titanium nickel phosphide (Ti4Ni2P3) [Amm2, No. 38]
functional: r2SCAN
calculated E_gap: 0.00 eV

lanthanum gold germanide (LaAuGe), (11-20)-oriented film, thickness ≈ 9 Å, indices referred to the ordered cell, Cu substituted for the outermost Au
functional: HISS
calculated E_gap: 0.00 eV

LaIrSbO(101) surface [P4/nmm, No. 129], 7.6 Å thick layer
functional: LDA
calculated E_gap: 0.00 eV

V-Ru compound V3Ru [Fm-3m, No. 225], (110)-oriented surface, 4.2 Å thick layer
functional: HISS
calculated E_gap: 0.00 eV

gold indium tin antimonide (Au4In2SnSb) [I4/mmm, No. 139]
functional: HSE06
calculated E_gap: 0.00 eV

Co7Pt6 [R-3m], (10-11) surface, 12.1 Å film
functional: r2SCAN
calculated E_gap: 0.00 eV

La5Ag4Al [P4/mmm], (110) surface, 10.6 Å film
functional: HISS
calculated E_gap: 0.00 eV

strontium calcium vanadium oxide (Sr2CaV2O7) [Amm2, No. 38]
functional: HSE06
calculated E_gap: 0.00 eV

Sr-Ca compound Sr5Ca [Pmmn, No. 59]
functional: r2SCAN+rVV10
calculated E_gap: 0.00 eV

ordered Sn0.5Ge0.5Bi2Se4 [Cm, No. 8], freestanding sheet, 2 layers thick
functional: r2SCAN+D3(BJ)
calculated E_gap: 0.00 eV

Pd-Au-Ag compound Pd5Au4Ag2 [P-1, No. 2], (010)-oriented surface, 14.5 Å thick layer
functional: r2SCAN
calculated E_gap: 0.00 eV

hafnium titanium selenide (HfTi2Se), (110)-oriented film, thickness ≈ 10 Å, indices referred to the ordered cell, Mn substituted for the outermost Ti
functional: HSE06
remark: doubtful
calculated E_gap: 0.00 eV

ordered Hf0.25Ti0.75As0.5P0.5 [P3m1, No. 156]
functional: HSE06
calculated E_gap: 0.00 eV

La-Ag-Cu-Au compound La8Ag6CuAu [I4/mmm, No. 139]
functional: SOGGA
calculated E_gap: 0.00 eV

Sc4HfAl2 [R-3m], (10-11) surface, 8.2 Å film
functional: HSE06
calculated E_gap: 0.00 eV

cadmium mercury sulfide (CdHg2S3) [Imm2, No. 44], (010)-oriented surface, 12.4 Å thick layer
functional: HISS
calculated E_gap: 1.95 eV